DFT results

formula  space group  case  functional  remark  result
monoclinic SnSi3CGe3  Cm, monoclinic  -  PBEsol+D3(BJ)  doubtful: the gap is so narrow that the bands may be crossed or inverted  theoretical band gap 0.12 eV
monoclinic Pt4Ni4Pd3Si5  Pm, monoclinic  shear strain of +2.25% between the [010] and [001] directions  DFT-PBE  -  density of states within about 0.4 eV of the Fermi level 0.495 states/eV per atom